crystal	symmetry	functional	result
Ca2O7SY4	R3m	r2SCAN+D3(BJ)-ATM	volume 16.6 Å³/atom
O8Pb2SiSn	Immm	DFT-LDA	volume 11.7 Å³/atom
B2O4SSc2Se	Cm	r2SCAN meta-GGA	lowest optical phonon at the zone centre (negative if imaginary) 92.12 cm⁻¹; mean electronic relative permittivity 4.628; long-wavelength refractive index (mean over directions) 2.151
LiPtSiY	F-43m	TASK	theoretical band gap 1.27 eV